When CdZn3O4 (space group No. 47) is calculated with MACE-MPA-0 (machine-learned potential), the G_Hill is 53.03 GPa, the VRH Young's modulus is 142.9 GPa, the Poisson's ratio (Hill) is 0.348, the polycrystalline longitudinal sound velocity is 5.705 km s⁻¹, the v_t (polycrystal) is 2.756 km s⁻¹ and the Debye temperature Θ_D from the average sound velocity is 413.7 K.

When Mg2SiGeSe6 (space group No. 146) is calculated with SevenNet-0 (machine-learned potential), the G_Hill is 13.58 GPa, the VRH Young's modulus is 37.93 GPa, the frequency of the highest optical mode at Γ in the computed cell is 303.3 cm⁻¹, the E_mix (ref. MgGeSe3 and MgSiSe3, both R-3) is 1.928 meV/atom, the Poisson's ratio (Hill) is 0.396 and the polycrystalline longitudinal sound velocity is 4.138 km s⁻¹.

When In2Ba2O5 (space group No. 123) is calculated with PBEsol, the G_Hill is 28.73 GPa, the VRH Young's modulus is 78.97 GPa, the stiffness matrix element C11 is 160.1 GPa, the stiffness matrix element C12 is 151.4 GPa and the stiffness matrix element C13 is 59.08 GPa.

When W2V (space group No. 12) is calculated with SevenNet-0 (machine-learned potential), the G_Hill is 35.21 GPa, the VRH Young's modulus is 101.4 GPa, the Poisson's ratio (Hill) is 0.439, the polycrystalline longitudinal sound velocity is 4.633 km s⁻¹, the v_t (polycrystal) is 1.524 km s⁻¹ and the Debye temperature Θ_D from the average sound velocity is 208.1 K.

When MoWTaHf (space group No. 47) is calculated with PET-MAD-S 1.6 (machine-learned potential), the G_Hill is 52.52 GPa, the VRH Young's modulus is 142.9 GPa, the Poisson's ratio (Hill) is 0.360, the polycrystalline longitudinal sound velocity is 3.982 km s⁻¹, the v_t (polycrystal) is 1.861 km s⁻¹ and the Debye temperature Θ_D from the average sound velocity is 240.3 K.

When ZnBa2SeO6 (space group No. 225) is calculated with PET-OMat-S (machine-learned potential), the G_Hill is 44.08 GPa, the VRH Young's modulus is 117.7 GPa, the stiffness matrix element C11 is 139.5 GPa, the stiffness matrix element C12 is 109.2 GPa, the stiffness matrix element C44 is 86.92 GPa and the Poisson's ratio (Hill) is 0.336.

When IrSbTe (space group P213) is calculated with PBEsol, the G_Hill is 84.92 GPa, the VRH Young's modulus is 212.0 GPa, the stiffness matrix element C11 is 280.9 GPa, the stiffness matrix element C12 is 69.86 GPa and the stiffness matrix element C44 is 73.40 GPa.

When Ga5AlN6 (space group No. 146) is calculated with PET-OMAD-S (machine-learned potential), the G_Hill is 103.3 GPa, the VRH Young's modulus is 261.3 GPa, the stiffness matrix element C11 is 335.7 GPa, the stiffness matrix element C12 is 130.4 GPa, the stiffness matrix element C13 is 90.53 GPa and the stiffness matrix element C33 is 369.7 GPa.

When AlNb (space group No. 11) is calculated with PET-OMAD-S (machine-learned potential), the G_Hill is 59.40 GPa, the VRH Young's modulus is 155.8 GPa, the Poisson's ratio (Hill) is 0.312, the polycrystalline longitudinal sound velocity is 5.988 km s⁻¹, the v_t (polycrystal) is 3.131 km s⁻¹ and the Debye temperature Θ_D from the average sound velocity is 410.2 K.

When AgYSrTe3 (space group No. 63) is calculated with PET-OMAD-S+D3(BJ) (machine-learned potential), the G_Hill is 20.88 GPa, the VRH Young's modulus is 54.31 GPa, the Poisson's ratio (Hill) is 0.301, the polycrystalline longitudinal sound velocity is 3.323 km s⁻¹, the v_t (polycrystal) is 1.774 km s⁻¹ and the Debye temperature Θ_D from the average sound velocity is 194.7 K.

We ran PET-OMat-S+D3(BJ) (machine-learned potential) on Al6As5Sb (space group P3m1) and found that its G_Hill is 36.89 GPa, its VRH Young's modulus is 93.69 GPa, its stiffness matrix element C11 is 122.3 GPa, its stiffness matrix element C12 is 42.03 GPa, its stiffness matrix element C13 is 36.26 GPa and its stiffness matrix element C33 is 137.6 GPa.

When In3BP2Sb2 (space group Cm) is calculated with PET-OMAD-S (machine-learned potential), the G_Hill is 23.58 GPa, the VRH Young's modulus is 62.30 GPa, the Poisson's ratio (Hill) is 0.321, the Vickers hardness H_V from an empirical formula is 3.561 GPa, the polycrystalline longitudinal sound velocity is 4.043 km s⁻¹ and the v_t (polycrystal) is 2.076 km s⁻¹.

We ran MACE-MPA-0 (machine-learned potential) on GaAgSO5 (space group No. 15) and found that its G_Hill is 21.96 GPa, its VRH Young's modulus is 59.58 GPa, its Poisson's ratio (Hill) is 0.357, its polycrystalline longitudinal sound velocity is 4.523 km s⁻¹, its v_t (polycrystal) is 2.135 km s⁻¹ and its Debye temperature Θ_D from the average sound velocity is 308.4 K.

When CsKSeS (space group P3m1) is calculated with MACE-MPA-0 (machine-learned potential), the G_Hill is 7.83 GPa, the VRH Young's modulus is 19.73 GPa, the stiffness matrix element C11 is 27.74 GPa, the stiffness matrix element C12 is 13.15 GPa, the stiffness matrix element C13 is 6.20 GPa and the stiffness matrix element C33 is 20.19 GPa.

We ran MACE-MPA-0 (machine-learned potential) on Sn4GeS5 (space group No. 166) and found that its G_Hill is 22.69 GPa, its VRH Young's modulus is 60.52 GPa, its stiffness matrix element C11 is 87.99 GPa, its stiffness matrix element C12 is 39.22 GPa, its stiffness matrix element C13 is 52.65 GPa and its stiffness matrix element C33 is 81.80 GPa.

When GaAl3Zn2O8 (space group No. 166) is calculated with PBEsol, the G_Hill is 97.71 GPa, the VRH Young's modulus is 251.7 GPa, the frequency of the highest optical mode at Γ in the computed cell is 731.5 cm⁻¹, the E_mix (ref. ZnGa2O4 and ZnAl2O4, both Fd-3m) is 5.363 meV/atom, the Poisson's ratio (Hill) is 0.288 and the polycrystalline longitudinal sound velocity is 8.087 km s⁻¹.

When Mg3Au4Al (space group P4/mmm) is calculated with PET-OMat-S (machine-learned potential), the G_Hill is 28.44 GPa, the VRH Young's modulus is 76.86 GPa, the stiffness matrix element C11 is 108.0 GPa, the stiffness matrix element C12 is 75.47 GPa, the stiffness matrix element C13 is 75.51 GPa and the stiffness matrix element C33 is 106.7 GPa.

We ran PBEsol on alpha-CdSO4 (at 8 GPa) and found that its G_Hill is 34.32 GPa, its VRH Young's modulus is 93.74 GPa, its Poisson's ratio (Hill) is 0.366, its polycrystalline longitudinal sound velocity is 5.606 km s⁻¹ and its v_t (polycrystal) is 2.580 km s⁻¹.

We ran MACE-MPA-0 (machine-learned potential) on Hf3TiPd2 (space group P4mm) and found that its G_Hill is 51.02 GPa, its VRH Young's modulus is 136.6 GPa, its stiffness matrix element C11 is 207.2 GPa, its stiffness matrix element C12 is 85.11 GPa, its stiffness matrix element C13 is 126.3 GPa and its stiffness matrix element C33 is 180.5 GPa.

We ran PBEsol on Bi2Zn2MgCaN6 (space group No. 1) and found that its G_Hill is 41.41 GPa, its VRH Young's modulus is 110.5 GPa, its frequency of the highest optical mode at Γ in the computed cell is 625.3 cm⁻¹, its E_mix (ref. CaMg3Bi2N6 and CaZn3Bi2N6, both P1) is -2.412 meV/atom, its Poisson's ratio (Hill) is 0.334 and its polycrystalline longitudinal sound velocity is 5.053 km s⁻¹.

When Zr2CuGe (space group P4/mmm) is calculated with MACE-MPA-0 (machine-learned potential), the G_Hill is 35.73 GPa, the VRH Young's modulus is 96.39 GPa, the stiffness matrix element C11 is 134.0 GPa, the stiffness matrix element C12 is 83.67 GPa, the stiffness matrix element C13 is 90.87 GPa and the stiffness matrix element C33 is 165.0 GPa.

When Ga3NiIr2Ti3 (space group No. 189) is calculated with MACE-MPA-0 (machine-learned potential), the G_Hill is 64.66 GPa, the VRH Young's modulus is 169.0 GPa, the stiffness matrix element C11 is 240.7 GPa, the stiffness matrix element C12 is 115.3 GPa, the stiffness matrix element C13 is 107.1 GPa and the stiffness matrix element C33 is 186.3 GPa.

When Ti7TaC4 (space group R3m) is calculated with MACE-MPA-0 (machine-learned potential), the G_Hill is 59.63 GPa, the VRH Young's modulus is 158.2 GPa, the stiffness matrix element C11 is 267.9 GPa, the stiffness matrix element C12 is 116.2 GPa, the stiffness matrix element C13 is 81.92 GPa and the stiffness matrix element C33 is 271.1 GPa.

When ZnHg4S4Te (space group No. 44) is calculated with Stillinger-Weber (force field), the G_Hill is 17.76 GPa, the VRH Young's modulus is 48.93 GPa, the Poisson's ratio (Hill) is 0.378, the polycrystalline longitudinal sound velocity is 3.506 km s⁻¹, the v_t (polycrystal) is 1.554 km s⁻¹ and the Debye temperature Θ_D from the average sound velocity is 177.7 K.